crystal, space group, method, result
Sc3SiTe2, C2/m, DFT (r2SCAN), particle elongation (Gibbs–Wulff construction) 1.01; flatness of the Wulff construction 1.001; area fraction of the dominant facet family in the Wulff shape 67 %; weighted surface energy γ̄ (Wulff shape) 0.57 J/m2; formation energy of a 5 nm nanoparticle -1.071 eV per atom; sphericity of the Wulff shape 0.81
beta-USrO4, -, an optimally tuned hybrid (PBE-based), tuned percentage of short-range HF exchange 21.4 %; spatial spread of the Wannier orbital on which the hybrid functional is tuned 1.21 Å²